wurtzite AlN co-doped with Ca (16.7% of cation sites) and Hf (16.7% of cation sites), (0001) growth plane, +2% biaxial strain, one quasi-random Al₃₂Ca₈Hf₈N₄₈ simulation cell, free of domain walls by PBEsol (remark: the same calculation in r2SCAN+rVV10 missed its lab check) → effective piezoelectric coefficient d33,f of a clamped film along the film normal 14.34 pm/V
polar orthorhombic (Pca21) ZrO₂ with Er on 6.25% of the cation sites and compensating vacancies on 1.56% of the O sites, ε_biax = -2%, (001) film, one Zr₃₀Er₂O₆₃ SQS, monodomain, axes: 1 long, 3 along P (P = 0 in fluorite) by PBEsol (remark: not checked against measurements; functionals disagree widely) → effective piezoelectric coefficient d33,f of a clamped film along the film normal -2.04 pm/V
Hf₀.₅Zr₀.₅O₂:Ge (Pca2₁, Ge on 6.25% of cation sites), ε_biax = -3%, (001) film, one Hf₁₅Zr₁₅Ge₂O₆₄ SQS, monodomain, axes: 1 long, 3 along P (P = 0 in fluorite) by LDA (remark: not checked against measurements; functionals disagree widely) → effective piezoelectric coefficient d33,f of a clamped film along the film normal -2.07 pm/V
polar orthorhombic (Pca21) Hf₀.₅Zr₀.₅O₂ with Ca on 3.12% of the cation sites and compensating vacancies on 1.56% of the O sites, ε_biax = +1%, (111) film, one Zr₁₆Hf₁₅CaO₆₃ SQS, monodomain, axes: 1 long, 3 along P (P = 0 in fluorite) by r²SCAN (remark: not checked against measurements) → effective piezoelectric coefficient d33,f of a clamped film along the film normal -1.60 pm/V